Calculated properties

r²SCAN+rVV10 gives the tetragonal ScInS3(001) surface (#141) a surface energy σ of 0.5 J m-2.
r²SCAN gives the (211) surface of CuBe (Pm-3m) a surface energy σ of 2.2 J m-2.
r²SCAN predicts that the (010) surface of orthorhombic RbMoO2(AsO4) (#70) has a surface energy σ of 0.4 J m-2.
r²SCAN predicts that the orthorhombic MgZn3O4(110) surface (#31) has a surface energy σ of 1.2 J m-2.
r²SCAN+rVV10 gives the orthorhombic Cu2ZnSiTe2S2(100) surface (#42) a surface energy σ of 0.6 J m-2.
r²SCAN gives the trigonal LiGdZn2Ge2(0001) surface (#164) a surface energy σ of 0.6 J m-2.
r²SCAN predicts that the rhombohedral Ti8C3N2(01-15) surface (#166) has a surface energy σ of 2.5 J m-2.
r²SCAN gives the (011) surface of LiCu15Cd8Si8Se24S8 (P1) a surface energy σ of 0.5 J m-2.
r²SCAN predicts that the tetragonal Sr2RuNbO6(001) surface (#87) (remark: perhaps lowered by a distortion) has a surface energy σ of 1.4 J m-2.
r²SCAN predicts that the orthorhombic Y2NiIn2Sn4(010) surface (#65) (no spin) has a surface energy σ of 0.8 J m-2.
r²SCAN gives the hexagonal SrBe3O4(10-11) surface (#190) a surface energy σ of 1.3 J m-2.
r²SCAN+rVV10 gives the rhombohedral Na2Ba2Mg15(11-23) surface (#166) a surface energy σ of 0.7 J m-2.
r²SCAN predicts that the monoclinic BaBi2O4(110) surface (#15) has a surface energy σ of 0.3 J m-2.
r²SCAN gives the monoclinic Ir3Si5(100) surface (#14) a surface energy σ of 1.9 J m-2.
r²SCAN gives the (010) surface of Ba3Ga4O9 (P-1) a surface energy σ of 0.9 J m-2.
r²SCAN gives the tetragonal Ba8Sr7MgTi16O48(110) surface (#139) a surface energy σ of 1.1 J m-2.
PBEsol predicts that the tetragonal BaZnBi2(101) surface (#139) has a surface energy σ of 0.5 J m-2.
r²SCAN gives the (211) surface of cubic tungsten dinitride (WN2) (#227) (remark: may be polar) a surface energy σ of 1.4 J m-2.
r²SCAN+rVV10 predicts that the (310) surface of cubic barium (Ba) (#229) has a surface energy σ of 0.4 J m-2.
r²SCAN gives the tetragonal Fe2Pt(101) surface (#139) (remark: perhaps lowered by a distortion) a surface energy σ of 2.1 J m-2.
r²SCAN gives the rhombohedral Sr4HfO6(21-31) surface (#167) a surface energy σ of 1.0 J m-2.
r²SCAN gives the tetragonal ThIr2Si2(101) surface (#129) a surface energy σ of 1.9 J m-2.
r²SCAN predicts that the orthorhombic Li2PtO2(010) surface (#71) has a surface energy σ of 0.8 J m-2.
PBEsol predicts that the (01-15) surface of Ti3N2 (R-3c) has a surface energy σ of 2.8 J m-2.